Calculated properties

When InSbSe (#11) is calculated with MPB, on r2SCAN+rVV10 with the gap of HSE06, the least pitch of two waveguides at 1550 nm is 982 nm. When luzonite-type In0.25Ga0.75N is calculated with MPB, on r2SCAN with the gap of HSE06, the least pitch of two waveguides at 1550 nm is 1803 nm. We ran MPB, on r2SCAN with the gap of HSE06 on aluminum antimonide (#216) and found that its least pitch of two waveguides at 1550 nm is 1107 nm. When chalcopyrite lithium gallium telluride is calculated with MPB, on r2SCAN with the gap of HSE06, the least pitch of two waveguides at 1550 nm is 1504 nm. When SbSeS5 (#1) is calculated with MPB, on r2SCAN+rVV10 with the gap of HSE06, the least pitch of two waveguides at 1550 nm is 1528 nm. When wurtz-kesterite Ag2ZnSiS4 is calculated with MPB, on r2SCAN with the gap of HSE06, the least pitch of two waveguides at 1550 nm is 1756 nm. When Cu2InBSe4 (#82) is calculated with MPB, on r2SCAN with the gap of HSE06, the least pitch of two waveguides at 1550 nm is 1283 nm. When Ca2CdN2 (#139) is calculated with MPB, on r2SCAN with the gap of HSE06, the least pitch of two waveguides at 1550 nm is 1408 nm. When ordered Hg0.5Cd0.5Te0.5S0.5 (#24) is calculated with MPB, on r2SCAN+rVV10 with the gap of HSE06, the least pitch of two waveguides at 1550 nm is 1180 nm.